Computed values

Calculations on pyridine adsorbed on hydroxylated α-Al2O3(0001), with 15.3 bridging OH per nm² (molecularly adsorbed at 0.73 per nm²) with RPBE-D3//r2SCAN+rVV10 (remark: not checked against measurements) yield an energy of adsorption, negative when adsorption is favorable of -0.64 eV.
Calculations on InMe2(OiPr) adsorbed on α-cristobalite SiO2(101) with 4.9 single silanols per nm² (molecularly adsorbed at 0.61 per nm²) with rev-vdW-DF2//r2SCAN+rVV10 (remark: the same calculation in r2SCAN+rVV10 missed its lab check; counts from the monomer, though the vapour can be largely dimers; at best metastable, as a reacted form is lower in r2SCAN+rVV10) yield an energy of adsorption, negative when adsorption is favorable of -1.51 eV.
Calculations on HF on Si(100)-(2×1) with each dimer atom capped by a single H (molecularly adsorbed at 0.85 per nm²) with rev-vdW-DF2//r2SCAN+rVV10 (remark: not checked against measurements) yield an energy of adsorption, negative when adsorption is favorable of -0.19 eV.
Calculations on Si(OEt)4 adsorbed on hydroxylated monoclinic HfO2(-111), with 2.3 terminal OH and 2.3 bridging OH per nm² (coverage 0.76 per nm², intact) with HSE06-D3//r2SCAN+rVV10 (remark: not checked against measurements) yield an energy of adsorption, negative when adsorption is favorable of -2.73 eV.
Calculations on CH3CHCH2* on Ru(10-15) with optB88-vdW//rev-vdW-DF2 (remark: the same calculation in rev-vdW-DF2 missed its lab check) yield an Ead (negative = bound) of -1.75 eV and an energy of formation from CH4(g) and H2(g) of 1.05 eV.
With HSE06-D3//r2SCAN+rVV10, we obtain for ZnEt2 adsorbed on amorphous Si3N4 with 4.3 NH2 and 4.3 NH per nm² (molecularly adsorbed at 0.43 per nm²) (remark: not checked against measurements; one small patch, and a learned potential made the glass; the surface is metastable, as it has a lower form) an energy of adsorption, negative when adsorption is favorable of -1.11 eV.
With HSE06-D3//r2SCAN+rVV10, we obtain for PH3 on fluorinated cubic bixbyite In2O3(111) with F_br at 3.4 nm⁻² (molecularly adsorbed at 0.56 per nm²) (remark: not checked against measurements) an energy of adsorption, negative when adsorption is favorable of -0.91 eV.
Calculations on BuOH adsorbed on bare Mo(110) (molecularly adsorbed at 0.89 per nm²) with r2SCAN+rVV10 (remark: this method missed its lab check) yield an energy of adsorption, negative when adsorption is favorable of -1.28 eV.
Calculations on SiH4 adsorbed on fluorinated rutile TiO2(110) with 5.2 terminal and 5.2 bridging F per nm² (molecularly adsorbed at 0.87 per nm²) with r2SCAN+rVV10 (remark: not checked against measurements; depends on the slab's thickness; the surface is metastable, as it has a lower form; at best metastable, as a reacted form is lower in r2SCAN+rVV10) yield an energy of adsorption, negative when adsorption is favorable of -0.18 eV.
With rev-vdW-DF2//r2SCAN+rVV10, we obtain for NH3 adsorbate on a fluorinated m-ZrO2(-111) slab, 18.0 F atoms/nm² (molecularly adsorbed at 0.75 per nm²) (remark: not checked against measurements; the surface is metastable, as it has a lower form; a bond of the surface opens) an energy of adsorption, negative when adsorption is favorable of -1.20 eV.